TaNb5Mo6 (Immm)
functional: PBEsol
bulk modulus B: 236 GPa